Computed values

AlGaInP$_{3}$ (Imm2), -1% biaxial strain parallel to (001) by DFT-PBE -> softest optical mode frequency at q = 0 (negative if unstable) 74.45 cm⁻¹, average high-frequency dielectric constant 9.937, isotropically averaged refractive index n(λ → ∞) 3.152
Ta$_{2}$O$_{5}$ (tantala) (Cmmm), shear strain of +4.5% between the [010] and [100] directions by DFT (LDA) -> direction-averaged hole mass m$_{h}$ (harmonic mean) 1.924 mₑ, E$_{strained}$ − E$_{unstrained}$ 1.065 meV per atom, tangential stress 0.569 GPa